At the PBEsol level, a neutral gallium-on-aluminum antisite (site 1 of 2) in orthorhombic GaAl3Sb4 (Pmm2, no. 25) (relative to the pure elements, supercell of 32 atoms) shows a formation enthalpy of 0.01 eV.
According to SevenNet-l3i5 (machine-learned potential), the neutral iridium self-interstitial in trigonal Mg3Y3IrPt2 (P31m, no. 157) (relative to the pure elements, supercell of 27 atoms) has a formation enthalpy of 0.95 eV.
At the mBEEF level, a neutral magnesium-on-nickel antisite in cubic MgRuNiAl (F-43m, no. 216) (relative to the pure elements, supercell of 32 atoms) (remark: doubtful: it includes the strain energy of another functional's geometry) shows a formation enthalpy of 1.15 eV.
According to HSE06, a neutral missing bromine atom (15-fold site) in hexagonal Sr7H12Br2 (P-6, no. 174) (relative to the pure elements, supercell of 63 atoms) (remark: doubtful: a label or description may not fit the structure that was computed) has a formation enthalpy of 4.04 eV.